Calculated properties

When AuCu3-type YSn3 (Pm-3m) is calculated with AM05 (remark: without LO-TO splitting), the highest optical phonon frequency at Γ is 153 cm⁻¹.
We ran PET-MAD-S 1.6 (machine-learned potential) on hexagonal GeO2 (uniaxial ε_[1-100] = +1.5%, ε_⊥ = 0) and found that its E_strain is 0.559 meV atom⁻¹ and its uniaxial stress (tension positive) is 0.864 GPa.
When tetragonal ordered Hg0.5Cd0.5S0.5Te0.25Se0.25 (P4/mmm) is calculated with MS-B86bl, the average DOS within approximately ±0.2 eV of the Fermi level is 0.309 states/eV per atom.
We ran r2SCAN on trigonal BeCd2MgTe4 (P3m1) (remark: without LO-TO splitting) and found that its highest optical phonon frequency at Γ is 454 cm⁻¹.
When monoclinic MnOsSi2 (P21) (under an applied pressure of 6 GPa) is calculated with r2SCAN, the average DOS within approximately ±0.2 eV of the Fermi level is 0.617 states/eV per atom, the electron spin polarization in an energy window around E_F is 10.90 % and the largest single-site spin moment (m_max) is 2.079 Bohr magnetons.
When cubic AuInSb (F-43m) is calculated with SevenNet-0 (machine-learned potential), the VRH shear modulus G is 1.40 GPa, the aggregate Young's modulus Y (VRH) is 4.17 GPa, the c11 is 51.47 GPa, the c12 is 47.21 GPa, the c44 is 1.06 GPa and the Poisson's ratio (Voigt–Reuss–Hill average) is 0.486.
We ran MACE-MPA-0 (machine-learned potential) on trigonal O6Th2Zr (P-3m1) and found that its mean atomic volume is 13.7 Å3/atom.
When orthorhombic AuCu3 (Pmm2) is calculated with PBEsol, the formation enthalpy is 0.00 eV per atom. Experiment gives AuCu3 (phase not stated) a formation enthalpy of -27.5 kJ/mol, or -0.0712 eV/atom (298 K).
We ran BEEF-vdW on Pd5InSb (P4/mmm) and found that its calculated band-gap energy is 0.00 eV.
When SbGaNAs (Pmm2) is calculated with r2SCAN, the formation enthalpy is 0.21 eV per atom.
We ran r2SCAN+D3(BJ) on AsP3 (R3m) (-0.75% biaxial strain in the (0001) plane) and found that its average DOS within approximately ±0.2 eV of the Fermi level is 0.161 states/eV per atom, its mean Fermi velocity ⟨v_F⟩ is 5.604 10⁵ m/s and its mean in-plane stress σ_∥ (positive = tensile) is 1.742 GPa.
We ran SevenNet-l3i5 (machine-learned potential) on monoclinic ordered Y3Sc0.5In0.5N4 (P2/m) and found that its formation enthalpy is -1.49 eV per atom.
When rhombohedral Al4InN2P3 (R3m) is calculated with SevenNet-0 (machine-learned potential) (remark: without LO-TO splitting), the highest optical phonon frequency at Γ is 676 cm⁻¹.
We ran PBEsol on orthorhombic Co5IrNi (Cmmm) (+1% biaxial strain parallel to (100)) and found that its lattice constant a is 3.510 Å, its lattice parameter b is 24.74 Å, its lattice parameter c is 3.564 Å, its ρ is 11.71 g cm⁻³, its mean nearest-neighbor separation is 2.460 Å and its minimum distance from Co to its nearest neighbors is 2.433 Å.
When cubic AlIr2Sc (Fm-3m) is calculated with PET-MAD-S 1.6 (machine-learned potential), the K_0 is 196 GPa.
We ran evGW0@r2SCAN on trigonal Mg2S5TeZn4 (P3) and found that its calculated E_g (direct) is 3.976 eV.
We ran r2SCAN on monoclinic AsGa2In2N3 (Pm) and found that its mean atomic volume is 18.0 Å3/atom.
We ran r2SCAN on LaY5Bi6 (C2/m) and found that its formation enthalpy is -1.17 eV per atom.
We ran optB88-vdW on Na2AuGaF6 (C2/m) (remark: doubtful: it includes the strain energy of another functional's geometry) and found that its formation enthalpy is -2.42 eV per atom.
We ran MGGAC on AsS2 (C2/m) and found that its calculated band-gap energy is 1.44 eV.
When cubic BaHfNaNbO6 (F-43m) is calculated with SevenNet-0 (machine-learned potential) (remark: without LO-TO splitting), the highest optical phonon frequency at Γ is 825 cm⁻¹.
When AgGaSe2 (P-4m2) is calculated with PBEsol, the ρ is 5.731 g cm⁻³ and the mean nearest-neighbor separation is 2.479 Å. In the lab, AgGaSe2 (I-42d) shows a density of 5.71 g/cm³ (single crystal).
When tetragonal Nb2Ru3Ti2W (P4mm) (P4mm atomic arrangement with 33% mixed pairs) is calculated with HSE12s, the calculated band-gap energy is 0.00 eV.
We ran PBEsol on Mg3GaSn4 (Pmmm) (+1% biaxial strain in the (001) plane, other dimensions held) and found that its average DOS within approximately ±0.2 eV of the Fermi level is 0.445 states/eV per atom, its E_strain is 1.265 meV atom⁻¹ and its mean in-plane stress σ_∥ (positive = tensile) is 1.081 GPa.